{"formula": "SnTeS₄", "sg": "P2/m", "xc": "r²SCAN+rVV10", "average partial charge on tin by Bader partitioning [e]": 1.67, "average partial charge on tellurium by Bader partitioning [e]": 1.25, "average partial charge on sulfur by Bader partitioning [e]": -0.73}
{"formula": "La₂Pd₄GeP₃", "sg": "P4mm", "xc": "r2SCAN meta-GGA", "E_form [eV atom⁻¹]": -1.05}
{"formula": "Ca2Cu3Si5", "sg": "Ibam", "xc": "r2SCAN meta-GGA", "cell volume per atom [Å3/atom]": 16.2}
{"formula": "Zr3Ti2TaN6", "sg": "C2/m", "xc": "r2SCAN meta-GGA", "magnitude of the Ta quadrupole coupling constant [MHz]": 121, "position of the highest-frequency peak in the tantalum NQR spectrum [MHz]": 25.4}
{"formula": "ecandrewsite (zinc metatitanate)", "xc": "r2SCAN meta-GGA", "electron eff. mass (ab plane) [m₀]": 3.0, "electron mass parallel to the c-axis [m₀]": 7.0}
{"formula": "Cu₆FeSnS₈", "sg": "F4̄3m", "xc": "r²SCAN + SOC", "spin-only saturation magnetization μ₀M_s [T]": 0.10}
{"formula": "HfNbSb", "sg": "Pnma", "xc": "r2SCAN meta-GGA", "bulk modulus B_0 [GPa]": 148}
{"formula": "Tl2SrNpBr8", "sg": "P2/m", "xc": "r²SCAN+rVV10", "effective valence band density of states (300 K) [per cm³]": 1.4e+20, "energy separation to the next valence band of the same spin [eV]": 0.02, "energy separation between the spin-up and spin-down valence-band maxima [eV]": 0.01}
{"formula": "Zr3Mn4Ge4", "sg": "Immm", "xc": "r2SCAN meta-GGA", "modulus of rigidity [GPa]": 75.9, "tensile modulus [GPa]": 185, "negative ratio of transverse to axial strain": 0.22, "calculated density [g/cm3]": 7.10, "bulk modulus (K) [GPa]": 109, "universal elastic anisotropy index": 0.31}
{"formula": "CoSc2SnO6", "sg": "R3", "xc": "r²SCAN+U", "avg. spin mag. moment per Co (own + induced) [μ_B]": 3}
{"formula": "ThU4O10", "sg": "C2", "xc": "HSE06 hybrid DFT", "calculated bandgap [eV]": 2.54}
{"formula": "Zr₂CuIn₃", "sg": "Cm", "xc": "r2SCAN meta-GGA", "E_form [eV atom⁻¹]": -0.29}